Computed values

According to r2SCAN-D4//PBE0-D3(BJ), the gas-phase reaction SiHF3 → SiF3 + H has a bond dissociation energy at 298 K (as an enthalpy) of 398.3 kJ/mol.
At the DD-PBE0 on HSE06 geometries level, a pair made of a substitutional N impurity and a substitutional Au impurity in diamond cubic Si (charge +1, spin 1/2, about C1 symmetry, nucleus: Si with 4 Si at 2.35 to 2.36 Å, 7.84 Å from the atom with the most spin) (remark: the isotropic part lacks core polarization) shows a ²⁹Si isotropic hyperfine coupling constant of -13.8 MHz and a silicon-29 dipolar hyperfine coupling constant (A∥ − A_iso)/2 of -4.17 MHz.
According to DFT (r2SCAN), CaNi2P2 (space group I4/mmm) (remark: not checked against measurements) has an open Fermi surface sheets as a percentage of total Fermi surface area of 100 %.
According to r2SCAN+rVV10, the band of the rock of CH3 bonded to C (mixed with the Hf-N stretch of N bonded to two C and Hf; the 4th highest in wavenumber of 4 such; one mode per cell) at the reacting site after the step O-H* + Hf(NEtMe)4 → O-Hf(NEtMe)3* + HNEtMe on amorphous SiO2 with 4.1 OH/nm² (A_cell = 1.5 nm²) (remark: such values missed their lab check in r2SCAN+rVV10; one small patch, and a learned potential made the glass; the product may have lower forms) has a harmonic normal-mode frequency of 414 1/cm and a harmonic frequency of the deuterated isotopologue (D replacing H) of 365 1/cm.